Crystal	System	Theory	Remark	Result
the reaction cyclo[C(CH2CH3)CH2CH2CH2CH]* → cyclo[C(CH2CH3)CH2CH2CHCH]* + H* on Al/Ir-terminated IrAl(110)	-	optB88-vdW//rev-vdW-DF2	not checked against measurements	ΔEr (each adsorbed species calculated separately) -0.14 eV
amorphous Ta2O5 with 4.7 OH/nm²	reaction O-H* + MoO2Cl2 → O-MoO2Cl* + HCl at a full inhibitor layer of (dimethylamino)trimethylsilane (bound by SiMe3(NMe2) + H* → SiC3H9* + C2H7N; 3.9 per nm²), cell footprint 1.27 nm²	r2SCAN+rVV10	not checked against measurements; one patch of a glass that a learned potential made; the slab has a lower form	reaction energy including product desorption, relative to the separated reactants 1.13 eV
AlFI2(a) → AlI2(a) + F(a) on CoAl(110)-Al/Co	-	RPBE//rev-vdW-DF2	this method puts whole depositions too far uphill; an adsorbate has partly split; a bond is so stretched that an adsorbate may be little more than its pieces	ΔEr (each adsorbed species calculated separately) 0.91 eV
the reaction Ru(CH2CHCH2)2(cod)* + H* → Ru(CH2CHCH2)(cod)* + CH3CHCH2* on Ru(0001)	cod: 1,5-cyclooctadiene	rev-vdW-DF2	this method puts whole depositions too far uphill	ΔEr (each adsorbed species calculated separately) -2.00 eV
decomposition of SiI2CH3* into CH3* + SiI2* on the Si-terminated (021) facet of TiSi2 in the C49 structure (cell axes a < c < b)	-	r2SCAN+rVV10//rev-vdW-DF2	not checked against measurements; an adsorbate has partly split	ΔEr (each adsorbed species calculated separately) -0.33 eV
the reaction Al(CH3CH(CH2)CH3)Br* → AlBr* + CH3CH(CH2)CH3* on Al-terminated Al3Ti(110)	-	optB88-vdW//rev-vdW-DF2	this method puts whole depositions too far uphill	ΔEr (each adsorbed species calculated separately) 0.49 eV
clean W(110)	reaction Mo(CO)6 → Mo(CO)6* (between the inhibitors) at a full inhibitor layer of bis(dimethylamino)dimethylsilane (bound by SiMe2(NMe2)2 → SiC4H12N* + C2H6N*; 1.3 per nm²), cell footprint 1.48 nm²	r2SCAN+rVV10	not checked against measurements; the inhibitors move aside, over an unknown barrier	E(adsorbed products) − E(separated reactants) -3.32 eV
the reaction RuCl(CO)* → Ru(CO)* + Cl* on Ru/Si-terminated CsCl-type RuSi(110)	-	rev-vdW-DF2	this method puts whole depositions too far uphill	ΔEr (each adsorbed species calculated separately) 0.81 eV
reaction Ti(N(CH3)2)2Cl* + AlH(CH3)2Cl* → Ti(N(CH3)2)2(CH3)Cl* + AlH(CH3)Cl* on Al-terminated γ-TiAl(110)	-	optB88-vdW//rev-vdW-DF2	this method puts whole depositions too far uphill; a bond is so stretched that an adsorbate may be little more than its pieces	ΔEr (each adsorbed species calculated separately) -0.06 eV
otherwise H-covered Si(001)-2×1	reaction SiHCl(g) → SiHCl* (addition to dangling bonds; the Si atom bridges the two sites) at the two atoms of one dimer (bare Si and bare Si), 2.36 nm² cell	rev-vdW-DF2//r2SCAN+rVV10	not checked against measurements	E(product) − E(separated reactants) -2.93 eV
CHCHCHCHC(a) → CHCHCH(a) + CHC(a), NiAl(110), Al/Ni termination	-	rev-vdW-DF2	not checked against measurements	ΔEr (each adsorbed species calculated separately) 0.59 eV
Si0.5Ge0.5(100), with OH on each dimer's Si and H on its Ge, on alternate sides of the row	reaction Ge-H* + BuSH → Ge-SBu* + H2 (BuSH = butanethiol), 1.22 nm² cell	ωB97M-V//r2SCAN+rVV10	not checked against measurements; one random arrangement of the alloy	E(adsorbed products) − E(separated reactants) -0.78 eV; reaction energy including product desorption, relative to the separated reactants -0.71 eV; gaseous product desorption energy 0.07 eV